DFT-PBEsol gives SrYNO in P4/mmm (in the CaYNO lattice) a DOS within ~0.2 eV of E_F of 0.011 states/eV per atom.

DFT-HSE06 predicts that YPd₂Al in P6₃/mmc (applied [112̄0]–[11̄00] shear of +3.38%) has a DOS within ~0.2 eV of E_F of 0.459 states/eV per atom, a strain energy of 0.999 meV per atom and a shear stress component of 0.825 GPa.

DFT (LDA) gives Zr3RhIn3Ge2 in P-62m a DOS within ~0.2 eV of E_F of 0.853 states/eV per atom.

rVV10 gives antiperovskite Cr₃PtN (remark: not the ground state; doubtful) a DOS within ~0.2 eV of E_F of 1.571 states/eV per atom.

WC gives Mn4Pd4Ge in I4/mmm (remark: not the ground state) a DOS within ~0.2 eV of E_F of 0.745 states/eV per atom, a spin polarization near the Fermi level of -46.26 % and a largest atomic spin magnetic moment of 3.751 μB.

DFT (LDA) predicts that Hf₃VCN₃ in Pmmm (in the Hf₃TiCN₃ lattice) (remark: doubtful) has a DOS within ~0.2 eV of E_F of 0.450 states/eV per atom and a largest atomic spin magnetic moment of 1.160 μB.

HISS predicts that Mo2GeSi3 in Amm2 has a DOS within ~0.2 eV of E_F of 0.048 states/eV per atom.

DFT-r2SCAN predicts that La₃InO in P4/mmm has a DOS within ~0.2 eV of E_F of 0.815 states/eV per atom, a directionally averaged bare plasma frequency of 4.149 eV, an intraband plasma energy for polarisation parallel to the basal plane of 4.495 eV, a free-carrier plasma energy in the c direction of 3.351 eV, a directionally averaged resistivity–mean free path product of 13.65 10⁻¹⁶ Ω m² and a resistivity–mean free path product in the basal plane of 11.45 10⁻¹⁶ Ω m².